Computed values

r²SCAN+rVV10 run on MgF2 in #62 finished: B_0 = 45 GPa; vs experiment: MgF2 (TiO2 type, P42/mnm): bulk modulus = 101 GPa
r2SCAN run on RaCu2ThS4 in #4 finished: minimum site-exchange energy of two unlike atoms = 0.26 eV
r2SCAN run on 2H delafossite CuInO2 finished: E_form = -1.33 eV atom⁻¹
HSE06 run on Ge2S3 in #162 finished: E_form = -0.34 eV atom⁻¹